First-principles data

optB88-vdW//rev-vdW-DF2 predicts that CC(O)O adsorbed on Ru(0001) (remark: the same calculation in rev-vdW-DF2 missed its lab check) has an E_f [CH4(g)/H2O(g)/H2(g) reference] of 2.86 eV.
optB88-vdW//rev-vdW-DF2 predicts that Mo(111) with adsorbed SiHF (remark: the same calculation in rev-vdW-DF2 missed its lab check; some starts fell apart, so it may be short-lived) has an E_f [HF(g)/SiH4(g)/H2(g) reference] of -3.04 eV.
DD-PBE0 predicts that N on O's site in amorphous InGaZnO4 of low density (5.24 g/cm³) (at an O site originally bonded to Ga at 1.82 Å, Ga at 1.89 Å, Zn at 2.03 Å, Fermi level at the conduction band minimum, against ½N2 and ½O2) (remark: a learned potential made the glass; not checked against measurements, and a related check on crystals missed; one site in one model) has an E_f (q = +1) of 6.84 eV and an E_f (q = -1) of 3.44 eV.
rev-vdW-DF2 predicts that BHOC(CF3)(CHC(CF3)(O)) adsorbed on Rh(211) (remark: this method missed its lab check; some starts fell apart, so it may be short-lived) has a ΔE_form against gas-phase BH3, H2O, CH4, HF and H2 of 5.55 eV.
r²SCAN+rVV10//rev-vdW-DF2 gives Mo(C6H6) adsorbed on Si-terminated hexagonal MoSi2(10-11) (remark: the same calculation in rev-vdW-DF2 missed its lab check) a formation energy referenced to solid Mo and gas-phase CH4 and H2 of 5.65 eV.
r²SCAN+rVV10//rev-vdW-DF2 gives Me-amd adsorbed on Al/Rh-terminated RhAl(110) (Me-amd: N,N'-dimethylacetamidinate) (remark: the same calculation in rev-vdW-DF2 missed its lab check) an E_f [CH4(g)/NH3(g)/H2(g) reference] of 3.62 eV.